Simulation summary

Q: What does binary-encounter-Bethe (BEB) theory on G0W0 levels//ωB97X-D3(BJ) give for gaseous HNO (name: nitroxyl) (remark: not checked against measurements)?
A: The electron energy at the peak of the ionization cross section is 94 eV.

Q: What does r2SCAN+rVV10 give for the reaction 1/2 H2(g) → H(surface) on initially clean InP(110) after adsorption of 10.9 H atoms per nm² (simulation cell with a 1.47 nm² cross-section parallel to the surface) (remark: this method missed its lab check on metals; a rebuilt layer, which a real surface needn't reach)?
A: The mean reaction energy (from zero up to this coverage) is -0.09 eV and the mean reaction energy (from 8.2 per nm² up to this coverage) is 0.33 eV.

Q: What does harmonic transition-state theory on RPBE//rev-vdW-DF2 give for CH3OH(ads) → CH3O(ads) + H(ads) on chd-precovered (1.2 nm⁻²) Ru(10-15) (1.69 nm² cell, chd: 1,3-cyclohexadiene)?
A: The log10 of the forward rate constant in s⁻¹ (200 °C) is 9.3, the log10 of the forward rate constant in s⁻¹ (300 °C) is 9.9, the log10 of the forward rate constant in s⁻¹ (400 °C) is 10.4 and the log10 of the backward rate constant in s⁻¹ (300 °C, per site at unit coverages) is 2.5.

Task: estimate the DFT-r2SCAN result for an extra Rh atom in silicon-rich hydrogenated amorphous silicon nitride (SiN:H) with 13% H (charge -1, Fermi level at mid-gap, mean over cells' lowest sites) (remark: not checked against measurements; the glass is a bond-switching model).
Answer: solution energy (against bulk Rh) 0.21 eV and solution energy (against a free Rh atom) -5.19 eV

Task: estimate the LAK ΔSCF on r2SCAN geometries result for a Ga atom (neighbours O at 1.81, 1.84, 1.87 and 1.89 Å; nearest metal Ga at 3.09 Å) in non-crystalline Ga-Zn oxide of metal composition Ga:Zn = 2:1 (defect-free, melt-quenched sample 7) (remark: not checked against measurements; a learned potential made the glass).
Answer: core-level Ga 2p binding-energy shift (relative to its element's mean in the defect-free film) 0.04 eV

Q: What does DFT-HSE06 give for the tungsten-silicon pair (W_{Hf}–Si_{Hf}) in monoclinic hafnium(IV) oxide in P21/c, #14 (charge +1, spin 1/2, about C1 symmetry, nucleus: Hf with 7 O at 2.06 to 2.28 Å, 3.43 Å from the atom with the most spin)?
A: The net spin on the atom (in its Voronoi cell) is 0.005 electrons, the net s spin on the atom (in its PAW sphere) is 0.001 electrons and the net d spin on the atom (in its PAW sphere) is 0.004 electrons.

Q: What does DFT-r2SCAN give for an In atom (bonded to 6 O; 3.94 Å from the defect) at interstitial H (charge -1; as H on metal; nearest metals In at 1.8 Å, In at 2.7 Å, Zn at 2.9 Å, In at 2.9 Å and Zn at 3.5 Å) in amorphous In-Zn oxide (In:Zn = 1:1) (remark: such values missed their lab check, which had only other elements; a learned potential made the glass; the structure isn't a minimum in HSE06; usually not the lowest form at this charge)?
A: The quadrupole coupling C_Q of ¹¹⁵In is -402 MHz and the field-gradient asymmetry η is 0.07.

Task: estimate the PBEsol ΔSCF on r2SCAN+rVV10 geometries result for a C atom (in a molecule with no bond to the surface; bonded to 3 H and C; one of 3 alike) of intact adsorbed PEt3 on hydroxylated α-cristobalite SiO2(101) (single silanols, 4.9 OH/nm²) (at a coverage of 0.61/nm²) (remark: its lab check passed, but had no case like this).
Answer: core-level C 1s binding energy (from the vacuum level of the adsorbate-free surface, calibrated to one measured line) 290.31 eV

Task: estimate the LAK ΔSCF on r2SCAN geometries result for a Mo atom (bonded to 1 O at 2.13 Å, 1 B at 2.17 Å and 8 Mo at 2.46 to 3.01 Å; bonded to the added B; 0.3 Å into the electrode from the electrode's outer plane) at interstitial B (1.2 Å outside the electrode's outer plane) in a stack of Mo(110)/amorphous Al2O3/Mo(110) with an excess of 6.2 O atoms nm⁻² (remark: atoms' shifts narrowly missed their lab check; one small model of the interface; the stack has a lower, rebuilt form; includes a wider rearrangement of the stack; atoms move off their sites).
Answer: core-level Mo 3d5/2 binding energy (from the Fermi level, calibrated to one measured line) 227.77 eV and core-level Mo 3d binding-energy shift (relative to the mean line inside the electrode without the defect) -0.34 eV

Task: estimate the r2SCAN on HSE06 geometries result for the tantalum-strontium pair (Ta_{Zr}–Sr_{Zr}) in baddeleyite (zirconium(IV) oxide) (charge -2, spin 1/2, about C1 symmetry, nucleus: Zr with 7 O at 2.06 to 2.27 Å, 3.42 Å from the atom with the most spin) (remark: hardly checked against measurements for such a metal; the isotropic part is numerically unsure by about 3 MHz; the isotropic part lacks core polarization; in a test radical the isotropic part was over 25% off the all-electron value).
Answer: isotropic ⁹¹Zr hyperfine coupling a -9.40 MHz

Task: estimate the rev-vdW-DF2 result for SiH2 adsorbed on Ni-terminated δ-Ni2Si(100) (axes b < a < c) precovered with 2.9 PF3 per nm² (1.05 nm² of surface per periodic cell) (remark: the layer rearranges into a higher form than its reference, and a lower one may exist).
Answer: shortest bond from adsorbate Si to surface Ni 2.25 Å, shortest bond from adsorbate Si to surface Si 2.82 Å, shortest bond from adsorbate H to surface Ni 1.63 Å and longest Si-H bond length within the adsorbate 1.67 Å

Q: What does ωB97M-V/SMD//B3LYP-D4 give for the aqueous cleavage of the Si-O bond of SiF3-OGa(OH)2(H2O) (a cluster model of a silicate of Ga) by HF2⁻ (3 further explicit waters, etchant at 1 mol/L, associative path) (remark: this method missed its lab check; in ωB97M-V/SMD it lies below a neighboring minimum, so is no barrier from that side; includes the metal's uptake of water; the metal may hold too few waters; forms with a further bridge, which can be much lower, were left out)?
A: The Gibbs energy of the second transition state relative to the separated reactants (2 H transfers, 25 °C) is -28.4 kJ/mol and the Gibbs energy of the fourth transition state relative to the separated reactants (3 H transfers, 25 °C) is -28.2 kJ/mol.